First-principles data

When zinc blende AlN co-doped with 12.5% Mg and 4.17% Mo on the cation sites (0 GPa, Al40Mg6Mo2N48 quasirandom supercell, single configuration) is calculated with HSE06 on r²SCAN+rVV10 geometries (remark: not checked against measurements), the highest occupied level relative to that of the wurtzite phase, aligned at the anions is 0.25 eV and the conduction-band offset relative to the wurtzite phase, aligned at the anions is -0.10 eV.

When magnesium and zirconium co-doped AlN, hexagonal BN-like polymorph with planarity enforced, 12.5% and 12.5% of cation sites respectively (0 GPa, Al36Mg6Zr6N48 quasirandom supercell, single configuration) is calculated with HSE06 on r²SCAN+rVV10 geometries (remark: not checked against measurements), the highest occupied level relative to that of the wurtzite phase, aligned at the anions is 0.45 eV and the conduction-band offset relative to the wurtzite phase, aligned at the anions is 0.05 eV.

When rock salt AlN with B on 8.33% of the cation sites (stress-free, one quasi-random Al44B4N48 cell) is calculated with HSE06 on r²SCAN+rVV10 geometries (remark: not checked against measurements), the highest occupied level relative to that of the wurtzite phase, aligned at the anions is 0.11 eV and the conduction-band offset relative to the wurtzite phase, aligned at the anions is -0.15 eV.

We ran HSE06 on r²SCAN+rVV10 geometries on zinc blende Ga0.75Sc0.25N in which O replaces 6.25% of the anions and 2.08% of the cation sites are vacant for charge compensation (0 GPa, Ga35Sc12N45O3 quasirandom supercell, single configuration) (remark: not checked against measurements) and found that its highest occupied level relative to that of the wurtzite phase, aligned at the anions is 0.05 eV and its conduction-band offset relative to the wurtzite phase, aligned at the anions is -0.21 eV.

We ran HSE06 on r²SCAN+rVV10 geometries on Zn/Ta co-doped rocksalt AlN with 4.17% Zn and 2.08% Ta on the cation sites (0 GPa, Al45Zn2TaN48 quasirandom supercell, single configuration) (remark: not checked against measurements) and found that its highest occupied level relative to that of the wurtzite phase, aligned at the anions is 0.68 eV and its conduction-band offset relative to the wurtzite phase, aligned at the anions is -0.27 eV.

We ran HSE06 on r²SCAN+rVV10 geometries on lanthanum-doped zinc blende Al0.83Sc0.17N, 12.5 at.% on the cation sublattice (0 GPa, Al34Sc8La6N48 quasirandom supercell, single configuration) (remark: not checked against measurements) and found that its highest occupied level relative to that of the wurtzite phase, aligned at the anions is -0.20 eV and its conduction-band offset relative to the wurtzite phase, aligned at the anions is -0.28 eV.

When rock salt-type Al0.83Sc0.17N:Gd (2.08% of cations) (0 GPa, Al39Sc8GdN48 quasirandom supercell, single configuration) is calculated with HSE06 on r²SCAN+rVV10 geometries (remark: not checked against measurements; 4f levels left out), the highest occupied level relative to that of the wurtzite phase, aligned at the anions is 1.37 eV and the conduction-band offset relative to the wurtzite phase, aligned at the anions is -0.66 eV.

We ran HSE06 on r²SCAN+rVV10 geometries on rock salt GaN with Zn on 12.5% of the cation sites and Ti on 12.5% of the cation sites (stress-free, one quasi-random Ga36Zn6Ti6N48 cell) (remark: not checked against measurements) and found that its highest occupied level relative to that of the wurtzite phase, aligned at the anions is 0.04 eV and its conduction-band offset relative to the wurtzite phase, aligned at the anions is -0.05 eV.

When layered hexagonal (held flat) GaN with Ca on 4.17% of the cation sites and Si on 4.17% of the cation sites (stress-free, one quasi-random Ga44Ca2Si2N48 cell) is calculated with HSE06 on r²SCAN+rVV10 geometries (remark: not checked against measurements), the highest occupied level relative to that of the wurtzite phase, aligned at the anions is 0.49 eV and the conduction-band offset relative to the wurtzite phase, aligned at the anions is -0.06 eV.

We ran HSE06 on r²SCAN+rVV10 geometries on h-BN-like AlN with 16.7% B substitution on the cation sublattice, layers constrained to be planar (0 GPa, Al40B8N48 quasirandom supercell, single configuration) (remark: not checked against measurements) and found that its highest occupied level relative to that of the wurtzite phase, aligned at the anions is 1.07 eV and its conduction-band offset relative to the wurtzite phase, aligned at the anions is -0.18 eV.

We ran HSE06 on r²SCAN+rVV10 geometries on magnesium and tantalum co-doped GaN, hexagonal BN-like polymorph with planarity enforced, 25% and 12.5% of cation sites respectively (0 GPa, Ga30Mg12Ta6N48 quasirandom supercell, single configuration) (remark: not checked against measurements) and found that its highest occupied level relative to that of the wurtzite phase, aligned at the anions is -0.03 eV and its conduction-band offset relative to the wurtzite phase, aligned at the anions is -0.49 eV.

When boron-doped zinc blende AlN, 25 at.% on the cation sublattice (0 GPa, Al36B12N48 quasirandom supercell, single configuration) is calculated with HSE06 on r²SCAN+rVV10 geometries (remark: not checked against measurements), the highest occupied level relative to that of the wurtzite phase, aligned at the anions is -0.68 eV and the conduction-band offset relative to the wurtzite phase, aligned at the anions is -1.10 eV.

We ran HSE06 on r²SCAN+rVV10 geometries on indium-doped zinc blende GaN, 16.7 at.% on the cation sublattice (0 GPa, Ga40In8N48 quasirandom supercell, single configuration) (remark: not checked against measurements) and found that its highest occupied level relative to that of the wurtzite phase, aligned at the anions is 0.00 eV and its conduction-band offset relative to the wurtzite phase, aligned at the anions is -0.19 eV.

When magnesium and zirconium co-doped AlN, hexagonal BN-like polymorph with planarity enforced, 8.33% and 8.33% of cation sites respectively (0 GPa, Al40Mg4Zr4N48 quasirandom supercell, single configuration) is calculated with HSE06 on r²SCAN+rVV10 geometries (remark: not checked against measurements), the highest occupied level relative to that of the wurtzite phase, aligned at the anions is 0.89 eV and the conduction-band offset relative to the wurtzite phase, aligned at the anions is 0.19 eV.

When magnesium and silicon co-doped GaN, hexagonal BN-like polymorph with planarity enforced, 12.5% and 12.5% of cation sites respectively (0 GPa, Ga36Mg6Si6N48 quasirandom supercell, single configuration) is calculated with HSE06 on r²SCAN+rVV10 geometries (remark: not checked against measurements), the highest occupied level relative to that of the wurtzite phase, aligned at the anions is 0.23 eV and the conduction-band offset relative to the wurtzite phase, aligned at the anions is 0.03 eV.

We ran HSE06 on r²SCAN+rVV10 geometries on zinc blende Al0.75Sc0.25N with Y on 2.08% of the cation sites (stress-free, one quasi-random Al35Sc12YN48 cell) (remark: not checked against measurements) and found that its highest occupied level relative to that of the wurtzite phase, aligned at the anions is 0.01 eV and its conduction-band offset relative to the wurtzite phase, aligned at the anions is -0.75 eV.

We ran HSE06 on r²SCAN+rVV10 geometries on yttrium-doped zinc blende Al0.83Sc0.17N, 8.33 at.% on the cation sublattice (0 GPa, Al36Sc8Y4N48 quasirandom supercell, single configuration) (remark: not checked against measurements) and found that its highest occupied level relative to that of the wurtzite phase, aligned at the anions is -0.05 eV and its conduction-band offset relative to the wurtzite phase, aligned at the anions is -0.69 eV.

When zinc and titanium co-doped AlN, hexagonal BN-like polymorph with planarity enforced, 8.33% and 8.33% of cation sites respectively (0 GPa, Al40Zn4Ti4N48 quasirandom supercell, single configuration) is calculated with HSE06 on r²SCAN+rVV10 geometries (remark: not checked against measurements), the highest occupied level relative to that of the wurtzite phase, aligned at the anions is 0.62 eV and the conduction-band offset relative to the wurtzite phase, aligned at the anions is 0.21 eV.

We ran HSE06 on r²SCAN+rVV10 geometries on zinc blende AlN with Gd on 25% of the cation sites (stress-free, one quasi-random Al36Gd12N48 cell) (remark: not checked against measurements; 4f levels left out) and found that its highest occupied level relative to that of the wurtzite phase, aligned at the anions is -0.10 eV and its conduction-band offset relative to the wurtzite phase, aligned at the anions is -0.16 eV.

When rock salt-type AlN:B (16.7% of cations) (0 GPa, Al40B8N48 quasirandom supercell, single configuration) is calculated with HSE06 on r²SCAN+rVV10 geometries (remark: not checked against measurements), the highest occupied level relative to that of the wurtzite phase, aligned at the anions is -0.08 eV and the conduction-band offset relative to the wurtzite phase, aligned at the anions is -0.46 eV.

When aluminum-doped zinc blende Ga0.75Sc0.25N, 25 at.% on the cation sublattice (0 GPa, Ga24Sc12Al12N48 quasirandom supercell, single configuration) is calculated with HSE06 on r²SCAN+rVV10 geometries (remark: not checked against measurements), the highest occupied level relative to that of the wurtzite phase, aligned at the anions is -0.11 eV and the conduction-band offset relative to the wurtzite phase, aligned at the anions is -0.23 eV.

When Al0.75Sc0.25N constrained to the flat-layered hexagonal structure and containing 18.8% Zn on a cation basis plus compensating V_N on 6.25% of the N sublattice (0 GPa, Al27Sc12Zn9N45 quasirandom supercell, single configuration) is calculated with HSE06 on r²SCAN+rVV10 geometries (remark: not checked against measurements), the highest occupied level relative to that of the wurtzite phase, aligned at the anions is 0.60 eV and the conduction-band offset relative to the wurtzite phase, aligned at the anions is 0.24 eV.

When zinc blende GaN co-doped with 6.25% Zn and 2.08% Mo on the cation sites (0 GPa, Ga44Zn3MoN48 quasirandom supercell, single configuration) is calculated with HSE06 on r²SCAN+rVV10 geometries (remark: not checked against measurements), the highest occupied level relative to that of the wurtzite phase, aligned at the anions is -0.11 eV and the conduction-band offset relative to the wurtzite phase, aligned at the anions is 0.23 eV.

When yttrium-doped zinc blende Al0.67Sc0.33N, 16.7 at.% on the cation sublattice (0 GPa, Al24Sc16Y8N48 quasirandom supercell, single configuration) is calculated with HSE06 on r²SCAN+rVV10 geometries (remark: not checked against measurements), the highest occupied level relative to that of the wurtzite phase, aligned at the anions is -0.06 eV and the conduction-band offset relative to the wurtzite phase, aligned at the anions is -0.50 eV.

We ran HSE06 on r²SCAN+rVV10 geometries on rock salt-type Ga0.75Sc0.25N:Lu (8.33% of cations) (0 GPa, Ga32Sc12Lu4N48 quasirandom supercell, single configuration) (remark: not checked against measurements) and found that its highest occupied level relative to that of the wurtzite phase, aligned at the anions is 0.59 eV and its conduction-band offset relative to the wurtzite phase, aligned at the anions is -0.53 eV.

When lithium and indium co-doped ZnO, hexagonal BN-like polymorph with planarity enforced, 4.17% and 4.17% of cation sites respectively (0 GPa, Zn44Li2In2O48 quasirandom supercell, single configuration) is calculated with HSE06 on r²SCAN+rVV10 geometries (remark: not checked against measurements), the highest occupied level relative to that of the wurtzite phase, aligned at the anions is -0.02 eV and the conduction-band offset relative to the wurtzite phase, aligned at the anions is 0.07 eV.

When indium-doped zinc blende AlN, 16.7 at.% on the cation sublattice (0 GPa, Al40In8N48 quasirandom supercell, single configuration) is calculated with HSE06 on r²SCAN+rVV10 geometries (remark: not checked against measurements), the highest occupied level relative to that of the wurtzite phase, aligned at the anions is 0.12 eV and the conduction-band offset relative to the wurtzite phase, aligned at the anions is -0.21 eV.

When zinc blende GaN co-doped with 4.17% Mg and 4.17% Si on the cation sites (0 GPa, Ga44Mg2Si2N48 quasirandom supercell, single configuration) is calculated with HSE06 on r²SCAN+rVV10 geometries (remark: not checked against measurements), the highest occupied level relative to that of the wurtzite phase, aligned at the anions is 0.22 eV and the conduction-band offset relative to the wurtzite phase, aligned at the anions is -0.19 eV.

When rock salt Al0.83Sc0.17N with compensating vacancies on 2.08% of the cation sites and compensating vacancies on 2.08% of the N sites (0 GPa, Al39Sc8N47 quasirandom supercell, single configuration) is calculated with HSE06 on r²SCAN+rVV10 geometries (remark: not checked against measurements), the highest occupied level relative to that of the wurtzite phase, aligned at the anions is -0.14 eV and the conduction-band offset relative to the wurtzite phase, aligned at the anions is 0.32 eV.

We ran HSE06 on r²SCAN+rVV10 geometries on h-BN-like AlN with 8.33% Gd substitution on the cation sublattice, layers constrained to be planar (0 GPa, Al44Gd4N48 quasirandom supercell, single configuration) (remark: not checked against measurements; 4f levels left out) and found that its highest occupied level relative to that of the wurtzite phase, aligned at the anions is 0.98 eV and its conduction-band offset relative to the wurtzite phase, aligned at the anions is 0.01 eV.

When h-BN-like Ga0.75Sc0.25N with 4.17% Y substitution on the cation sublattice, layers constrained to be planar (0 GPa, Ga34Sc12Y2N48 quasirandom supercell, single configuration) is calculated with HSE06 on r²SCAN+rVV10 geometries (remark: not checked against measurements), the highest occupied level relative to that of the wurtzite phase, aligned at the anions is 0.84 eV and the conduction-band offset relative to the wurtzite phase, aligned at the anions is -0.13 eV.

When rock salt-type Al0.75Sc0.25N:La (8.33% of cations) (0 GPa, Al32Sc12La4N48 quasirandom supercell, single configuration) is calculated with HSE06 on r²SCAN+rVV10 geometries (remark: not checked against measurements), the highest occupied level relative to that of the wurtzite phase, aligned at the anions is 0.47 eV and the conduction-band offset relative to the wurtzite phase, aligned at the anions is -0.90 eV.